DFT results

1. ZnNaO₄ (space group P2/m, no. 10), +0.75% uniaxial strain parallel to [010]: DFT-PBEsol atomic volume 11 Å^3/atom
2. Hf₂CaBaO₆ (space group P4/mmm, no. 123): DFT-PBEsol me* 0.48 m_e